{"formula": "rutile TiO2", "sg": "P42/mnm", "case": "Tc on Ti's site, charge -1, spin 1, about D2h symmetry, nucleus: Ti with 6 O at 1.86 to 2.05 Å, 2.84 Å from the atom with the most spin, mean of 2 alike", "xc": "hybrid DFT (HSE06)", "remark": "not checked against measurements", "quadrupole coupling eQVzz/h of ⁴⁷Ti [MHz]": 16.8, "field-gradient asymmetry η": 0.68}
{"formula": "antiferrodistortive strontium titanate", "case": "Os_{Ti} defect, charge +3, spin 1/2, about C1 symmetry, nucleus: Ti with 6 O at 1.86 to 2.11 Å, 4.0 Å from the atom with the most spin, mean of 2 alike", "xc": "DD-PBE0 on HSE06 geometries", "remark": "not checked against measurements; some of the distortion may be the host's own", "quadrupole coupling eQVzz/h of ⁴⁷Ti [MHz]": 21.0}